Calculated properties

NiAs-type MoN (space group P6₃/mmc) | LDA | density: 9.490 g/cm³ | average nearest-neighbour interatomic distance: 2.136 Å | lattice parameter along the a axis: 2.875 Å | c lattice constant: 5.377 Å | average nearest-neighbor distance at the 6-coordinate Mo site: 2.136 Å [experiment: MoN (hexagonal): density 9.18 g/cm³ (theoretical density)]
zinc-blende AlN | PBEsol | density: 3.241 g/cm³ | average nearest-neighbour interatomic distance: 1.896 Å | lattice parameter along the a axis: 4.379 Å | average nearest-neighbor distance at the 4-coordinate Al site: 1.896 Å [experiment: a = 4.38 Å (zincblende, metastable polytype); AlN (point group 6mm, P63mc): density 3.26 g/cm³]
Ga₂YScN₄ (space group R3m) | PBE | density: 5.978 g/cm³ | average nearest-neighbour interatomic distance: 2.230 Å | lattice parameter along the a axis: 3.207 Å | average nearest-neighbor distance at the 6-coordinate Y site: 2.352 Å
CdS (space group P6̄m2) | PBE+D3(BJ) | density: 5.822 g/cm³ | average nearest-neighbour interatomic distance: 2.749 Å | lattice parameter along the a axis: 3.732 Å | c lattice constant: 3.416 Å | shortest interatomic distance involving Cd: 2.749 Å [experiment: CdS (hexagonal, P63mc): density 4.8 g/cm³]
PtMg₂ (space group P6₂22) | PBEsol | density: 7.246 g/cm³ | average nearest-neighbour interatomic distance: 2.720 Å | lattice parameter along the a axis: 5.409 Å | c lattice constant: 13.23 Å | average nearest-neighbor distance at the 10-coordinate Pt site: 2.731 Å
CrPI (space group P6̄m2) | rev-vdW-DF2 | density: 4.819 g/cm³ | average nearest-neighbour interatomic distance: 2.530 Å | lattice parameter along the a axis: 3.663 Å | c lattice constant: 12.45 Å | average nearest-neighbor distance at the 6-coordinate Cr site: 2.596 Å
NbHfN₂ (space group P4/mmm) | PBEsol | density: 11.40 g/cm³ | average nearest-neighbour interatomic distance: 2.217 Å | lattice parameter along the a axis: 3.136 Å | c lattice constant: 4.437 Å | average nearest-neighbor distance at the 6-coordinate Nb site: 2.218 Å
Sn2SbAuS5 (space group P3m1) | PBE | density: 5.367 g/cm³ | average nearest-neighbour interatomic distance: 2.653 Å | lattice parameter along the a axis: 3.981 Å | mean radius of the first coordination shell around the sulfur site: 2.973 Å